Computed values

crystal, space group, theory, result
Y-Co-Sn compound YCoSn3, #65, DFT-r2SCAN, absolute value of the spin moment μS at the Co site (SOC included) 0.27 μB
U-Pt-Au compound UPt4Au, #216, DFT-r2SCAN, absolute value of the spin moment μS at the U site (SOC included) 1.75 μB
Rh3Pt4Zn2, C2/m, DFT-r2SCAN, absolute value of the spin moment μS at the Rh site (SOC included) 0.00 μB; total spin magnetic moment with spin-orbit coupling 0.00 μB per formula unit
KIn2PuI6 (potassium indium plutonium iodide), #146, r2SCAN+U, absolute value of the spin moment μS at the Pu site (SOC included) 4.76 μB; total spin magnetic moment with spin-orbit coupling 4.86 μB per formula unit
AuGa2Cl8 (gold gallium chloride), #12, r2SCAN+rVV10, absolute value of the spin moment μS at the Au site (SOC included) 0.45 μB
CaPbMnBr6, P-31c, r2SCAN+U+rVV10, absolute value of the spin moment μS at the Mn site (SOC included) 4.56 μB
MgTiAgAu, F-43m, DFT-r2SCAN, absolute value of the spin moment μS at the Ti site (SOC included) 0.46 μB
Fe2BiO, I41/amd, DFT-r2SCAN, absolute value of the spin moment μS at the Fe site (SOC included) 2.88 μB
Sr2CaNpN4, Fmm2, DFT-r2SCAN, absolute value of the spin moment μS at the Np site (SOC included) 0.96 μB
CuCdSnO4 (copper cadmium tin oxide), #74, r2SCAN+U, absolute value of the spin moment μS at the Cu site (SOC included) 0.70 μB
CaCd2NpO6 (calcium cadmium neptunium oxide), #146, r2SCAN+U, absolute value of the spin moment μS at the Np site (SOC included) 1.00 μB; total spin magnetic moment with spin-orbit coupling 0.95 μB per formula unit
PuTcB2 (plutonium technetium boride), #62, DFT-r2SCAN, absolute value of the spin moment μS at the Pu site (SOC included) 3.94 μB